{"formula": "organosilicate glass (SiCOH) with CH3/Si = 1 (Si₂₂C₂₂O₃₃H₆₆ model)", "case": "reaction Si-CH3 + HF → Si-F + CH4 of one molecule with one Si-CH3 bond, at the saddle point for cleavage of one 1.85 Å bond selected for a low-lying TS, attacked Si coordinated to 2 O and 2 C, departing C to 3 H and 1 Si at 111°, 111° and 113° relative to that bond", "xc": "r²SCAN+rVV10", "remark": "the glass is a bond-switching model", "imaginary wavenumber with the rest of the glass held still [cm-1]": 626, "distance from the attacked Si to the leaving C [Å]": 2.11, "distance from the attacked Si to the molecule's F [Å]": 2.00, "distance from the molecule's F to the transferred H [Å]": 1.26, "distance from the leaving C to the transferred H [Å]": 1.27}
{"formula": "amorphous SiO2 with one OH group to six Si (modelled as Si36O75H6)", "case": "reaction Si-O + H2 → Si-H + H-O of one molecule with one Si-O bond, at one 1.64 Å bond picked for a low transition state, with the attacked Si bonded to 4 O, and the leaving O to 2 Si at an angle of 120° to the bond, at the transition state", "xc": "r²SCAN+rVV10", "remark": "the glass is a bond-switching model", "imaginary wavenumber with the rest of the glass held still [cm-1]": 1080, "distance from the attacked Si to the leaving O [Å]": 1.93, "distance from the attacked Si to the molecule's attacking H [Å]": 1.65, "distance from the molecule's attacking H to the transferred H [Å]": 0.99, "distance from the leaving O to the transferred H [Å]": 1.25}
{"formula": "non-crystalline SiCN hydrogenated to 39 at.% H (cell formula Si₃₆N₂₂C₂₈H₅₄)", "case": "reaction Si-CH3 + CH3OH → Si-OCH3 + CH4 of one molecule with one Si-CH3 bond, at the top of the barrier for cleaving one typical 1.86 Å bond between the attacked Si center with 3 N and 1 C ligands and a leaving C connected to 3 H and 1 Si at 109, 112 and 113 degrees to that bond", "xc": "r²SCAN+rVV10", "remark": "the glass is a bond-switching model", "imaginary wavenumber with the rest of the glass held still [cm-1]": 1057, "distance from the attacked Si to the leaving C [Å]": 2.28, "distance from the attacked Si to the molecule's O [Å]": 1.91, "distance from the molecule's O to the transferred H [Å]": 1.18, "distance from the leaving C to the transferred H [Å]": 1.40}
{"formula": "hydrogenated silicon nitride glass (SiN:H, H atomic fraction 20%) represented by Si₄₄N₆₂H₂₆", "case": "reaction Si-H + H2O → Si-OH + H2 of one molecule with one Si-H bond, at one 1.47 Å bond picked as typical, with the attacked Si bonded to 1 H and 3 N, and the leaving H to 1 Si, at the transition state", "xc": "r²SCAN+rVV10", "remark": "the glass is a bond-switching model", "imaginary wavenumber with the rest of the glass held still [cm-1]": 1187, "distance from the attacked Si to the leaving H [Å]": 1.72, "distance from the attacked Si to the molecule's O [Å]": 1.86, "distance from the molecule's O to the transferred H [Å]": 1.22, "distance from the leaving H to the transferred H [Å]": 0.99}
{"formula": "amorphous GeO₂ network", "case": "reaction Ge-O + H2O → Ge-OH + H-O of one molecule with one Ge-O bond, at the top of the reaction barrier for one typical 1.75 Å bond, first shell of attacked Ge: 4 O, of departing O: 2 Ge, starting angle at O 122°", "xc": "r²SCAN+rVV10", "remark": "a learned potential made the glass; the attacked bond doesn't fully break", "imaginary wavenumber with the rest of the glass held still [cm-1]": 838, "distance from the attacked Ge to the leaving O [Å]": 1.91, "distance from the attacked Ge to the molecule's O [Å]": 1.90, "distance from the molecule's O to the transferred H [Å]": 1.20, "distance from the leaving O to the transferred H [Å]": 1.23}
{"formula": "organosilicate glass (SiCOH) with two methyl groups to three Si (modelled as Si27C18O45H54)", "case": "reaction Si-CH3 + H2S → Si-SH + CH4 of one molecule with one Si-CH3 bond, at one 1.83 Å bond picked for a low transition state, with the attacked Si bonded to 3 O and 1 C, and the leaving C to 3 H and 1 Si at angles of 111°, 111° and 111° to the bond, at the transition state", "xc": "r²SCAN+rVV10", "remark": "the glass is a bond-switching model", "imaginary wavenumber with the rest of the glass held still [cm-1]": 589, "distance from the attacked Si to the leaving C [Å]": 2.14, "distance from the attacked Si to the molecule's S [Å]": 2.57, "distance from the molecule's S to the transferred H [Å]": 1.82, "distance from the leaving C to the transferred H [Å]": 1.27}
{"formula": "amorphous As2Se3", "case": "reaction As-As + H2O → As-OH + H-As of one molecule with one As-As bond, at one 2.55 Å bond picked as typical, with the attacked As bonded to 2 Se and 1 As, and the leaving As to 2 Se and 1 As at angles of 101° and 103° to the bond, at the transition state", "xc": "r²SCAN+rVV10", "remark": "a learned potential made the glass; the attacked bond doesn't fully break", "imaginary wavenumber with the rest of the glass held still [cm-1]": 1029, "distance from the attacked As to the leaving As [Å]": 2.51, "distance from the attacked As to the molecule's O [Å]": 2.07, "distance from the molecule's O to the transferred H [Å]": 1.60, "distance from the leaving As to the transferred H [Å]": 1.60}
{"formula": "hydrogenated amorphous silicon carbonitride (SiCN:H) with 21% H (modelled as Si46N32C26H28)", "case": "reaction Si-C + NH3 → Si-NH2 + H-C of one molecule with one Si-C bond, at one 1.92 Å bond picked for a low transition state, with the attacked Si bonded to 1 H, 1 N and 2 C, and the leaving C to 1 H and 3 Si at angles of 97°, 112° and 133° to the bond, at the transition state", "xc": "r²SCAN+rVV10", "remark": "the glass is a bond-switching model", "imaginary wavenumber with the rest of the glass held still [cm-1]": 227, "distance from the attacked Si to the leaving C [Å]": 2.83, "distance from the attacked Si to the molecule's N [Å]": 1.85, "distance from the molecule's N to the transferred H [Å]": 1.04, "distance from the leaving C to the transferred H [Å]": 1.96}
{"formula": "amorphous Si3N4", "case": "reaction Si-N + NH3 → Si-NH2 + H-N of one molecule with one Si-N bond, at one 1.74 Å bond picked as typical, with the attacked Si bonded to 4 N, and the leaving N to 3 Si at angles of 118° and 124° to the bond, at the transition state", "xc": "r²SCAN+rVV10", "remark": "a learned potential made the glass; other bonds change too; the highest of 2 saddles; the attacked bond doesn't fully break; a higher saddle may lie on the way", "imaginary wavenumber with the rest of the glass held still [cm-1]": 441, "distance from the attacked Si to the leaving N [Å]": 1.83, "distance from the attacked Si to the molecule's N [Å]": 2.72, "distance from the molecule's N to the transferred H [Å]": 1.59, "distance from the leaving N to the transferred H [Å]": 1.12}
{"formula": "amorphous fluorinated silicon oxide (SiOF) with 7 at.% fluorine (simulation cell Si₃₆F₈O₆₈)", "case": "reaction Si-O + HF → Si-F + H-O of one molecule with one Si-O bond, activated complex for one scissile bond (1.63 Å, chosen for a low TS), attacked Si center bound to 4 O, leaving-group O to 2 Si at 132° to the scissile bond", "xc": "r²SCAN+rVV10", "remark": "the glass is a bond-switching model; the highest of 2 saddles", "imaginary wavenumber with the rest of the glass held still [cm-1]": 611, "distance from the attacked Si to the leaving O [Å]": 1.77, "distance from the attacked Si to the molecule's F [Å]": 1.93, "distance from the molecule's F to the transferred H [Å]": 1.26, "distance from the leaving O to the transferred H [Å]": 1.13}
{"formula": "a-SiC:H with 42 at.% H (modeled as Si₄₀C₄₄H₆₀)", "case": "reaction Si-CH3 + HF → Si-F + CH4 of one molecule with one Si-CH3 bond, at one 1.85 Å bond picked for a low transition state, with the attacked Si bonded to 4 C, and the leaving C to 3 H and 1 Si at angles of 105°, 111° and 116° to the bond, at the transition state", "xc": "r²SCAN+rVV10", "remark": "the glass is a bond-switching model", "imaginary wavenumber with the rest of the glass held still [cm-1]": 665, "distance from the attacked Si to the leaving C [Å]": 2.13, "distance from the attacked Si to the molecule's F [Å]": 2.18, "distance from the molecule's F to the transferred H [Å]": 1.27, "distance from the leaving C to the transferred H [Å]": 1.28}